Q: What does PBE+D3(BJ) give for Ga4TeSe3 (P3m1)?
A: The hole mass (harmonic mean over directions) is 0.150 m_e.

Task: estimate the DFT (PBE) result for a two-dimensional crystal of GeBiSbTe4 (+4% in-plane uniaxial strain perpendicular to the shortest lattice vector).
Answer: hole mass (harmonic mean over directions) 0.484 m_e, energy relative to the unstrained cell 8.674 meV/atom and uniaxial stress, positive in tension 3.048 N/m

Q: What does PBE+D4 give for Al3PAsSb (Cm) (remark: doubtful)?
A: The hole mass (harmonic mean over directions) is 0.402 m_e.

Q: What does DFT-LDA give for InGa2AlO6 (Cm) (-2% uniaxial strain along [001]) (remark: doubtful)?
A: The hole mass (harmonic mean over directions) is 0.847 m_e.

Task: estimate the r2SCAN meta-GGA result for cubic potassium tetrahydroborate (F-43m) (uniaxial strain ∥ [110]: +2%, transverse dimensions constant).
Answer: hole mass (harmonic mean over directions) 1.592 m_e, energy relative to the unstrained cell 0.274 meV/atom and uniaxial stress, positive in tension 0.572 GPa

Task: estimate the SCAN result for calcium pyroniobate (Ca2Nb2O7) (Cmc21) (remark: doubtful).
Answer: hole mass (harmonic mean over directions) 1.938 m_e

Task: estimate the DFT (PBE) result for Ge2N2O (Cmc21) (+1% (001) biaxial strain).
Answer: hole mass (harmonic mean over directions) 1.630 m_e, energy relative to the unstrained cell 1.381 meV/atom and mean in-plane stress, positive in tension 1.910 GPa

Q: What does DFT (PBEsol) give for YGaN2 (Pmc21)?
A: The hole mass (harmonic mean over directions) is 1.027 m_e.

Task: estimate the r2SCAN meta-GGA result for a two-dimensional crystal of Ge2S3Se.
Answer: hole mass (harmonic mean over directions) 0.355 m_e

Q: What does DFT (PBE) give for Mg2Zn2S2SeTe (P1) ((001) biaxial strain, ε∥ = -3%, ε⊥ = 0)?
A: The hole mass (harmonic mean over directions) is 0.454 m_e, the energy relative to the unstrained cell is 17.48 meV/atom and the mean in-plane stress, positive in tension is -3.849 GPa.

Q: What does r2SCAN meta-GGA give for BaSrZr2O6 (Pmm2) (remark: doubtful)?
A: The hole mass (harmonic mean over directions) is 1.348 m_e.

Task: estimate the DFT (PBE) result for Na2HfWO6 (C2) (remark: doubtful).
Answer: hole mass (harmonic mean over directions) 2.886 m_e

Task: estimate the DFT (PBE) result for AuAsP2S7 (C2).
Answer: hole mass (harmonic mean over directions) 0.829 m_e

Q: What does DFT (PBE) give for B4PN3 (P-43m)?
A: The hole mass (harmonic mean over directions) is 0.423 m_e, the shear modulus (Hill average) is 261.2 GPa, the Young's modulus (Hill average) is 596.6 GPa, the elastic constant C11 is 566.2 GPa and the elastic constant C12 is 133.4 GPa.

Q: What does DFT (PBEsol) give for RbCsAu6S4 (Cm) (remark: doubtful)?
A: The hole mass (harmonic mean over directions) is 1.567 m_e.

Q: What does GLLB-SC give for CdHgI4 (C2/m) (remark: doubtful)?
A: The hole mass (harmonic mean over directions) is 0.801 m_e.

Q: What does DFT (PBE) give for GeSi3O8 (Cmmm) (+1.6% (001) biaxial strain)?
A: The hole mass (harmonic mean over directions) is 1.341 m_e.

Task: estimate the DFT (PBE) result for Ba2Hf2O5S (Pmmm) (remark: doubtful).
Answer: hole mass (harmonic mean over directions) 0.979 m_e

Task: estimate the r2SCAN meta-GGA result for La2YAl3O9 (P-3m1) (uniaxial strain ∥ [11-20]: +1.6%, transverse dimensions constant).
Answer: hole mass (harmonic mean over directions) 0.881 m_e, energy relative to the unstrained cell 3.458 meV/atom and uniaxial stress, positive in tension 6.419 GPa

Task: estimate the r2SCAN meta-GGA result for elpasolite Rb2NaYF6 (remark: doubtful).
Answer: hole mass (harmonic mean over directions) 4.545 m_e

Q: What does PBEsol+D3 give for PbSnI6 (R3) (ε_[11-20] = -1.6%, uniaxial)?
A: The hole mass (harmonic mean over directions) is 1.020 m_e.

Q: What does RPBE give for SnSiC2 (P3m1) (+2.4% (0001) biaxial strain)?
A: The hole mass (harmonic mean over directions) is 0.425 m_e.

Task: estimate the DFT-LDA result for delafossite InCuO2 (R-3m) (at a pressure of 1.5 GPa) (remark: doubtful).
Answer: hole mass (harmonic mean over directions) 3.158 m_e

Task: estimate the DFT (PBE) result for K3Ta2NbO9 (P4/mmm) (+4.5% shear strain between [100] and [001]) (remark: doubtful).
Answer: hole mass (harmonic mean over directions) 1.540 m_e

Task: estimate the PBEsol+U result for Ta3VO10 (Amm2) (remark: doubtful).
Answer: hole mass (harmonic mean over directions) 4.276 m_e

Q: What does r2SCAN+D3(BJ) give for CuC5N3H4S (P21) (-0.5% (001) biaxial strain) (remark: doubtful)?
A: The hole mass (harmonic mean over directions) is 1.589 m_e.

Q: What does PBE+D3(BJ) give for selenium (Se) (P3121)?
A: The hole mass (harmonic mean over directions) is 0.234 m_e.
When Se (P3121) is measured, the hole mass is 1.4 m_e (trigonal, density-of-states).

Task: estimate the DFT (PBE) result for GeHf2N4 (P21/m) (remark: doubtful).
Answer: hole mass (harmonic mean over directions) 1.352 m_e

Task: estimate the PBE+D3(BJ) result for Bi3AsSe3Te3 (R3m) (remark: doubtful: the gap is so narrow that the bands may be inverted).
Answer: hole mass (harmonic mean over directions) 0.083 m_e

Task: estimate the DFT (PBEsol) result for Ga5AlN6 (R3) (-1.6% (0001) biaxial strain).
Answer: hole mass (harmonic mean over directions) 0.520 m_e, energy relative to the unstrained cell 8.220 meV/atom and mean in-plane stress, positive in tension -7.362 GPa

Q: What does DFT (PBE) give for In2Y3Al3N8 (Pm)?
A: The hole mass (harmonic mean over directions) is 1.361 m_e.

Task: estimate the SCAN result for InGa4P5 (R3m) (at 0.5 GPa).
Answer: hole mass (harmonic mean over directions) 0.279 m_e